DFT results

When In1 Nb3 O6 in P21 is calculated with r²SCAN, the calculated density is 5.96 g/cm^3, the energy relative to competing phases is 55 meV per atom, the E_coh per atom is 6.33 eV per atom and the DOS at the Fermi level is 0.03 per eV per atom.